InGaZnO4 (amorphous, low density, 4.75 g/cm³), Zn atom (bonded to 4 O at 1.91 to 2.08 Å), pristine structure from quench run 6 by LAK on r2SCAN geometries (remark: such values missed their lab check; a learned potential made the glass) → ⁶⁷Zn quadrupole coupling constant (C_Q) -19.1 MHz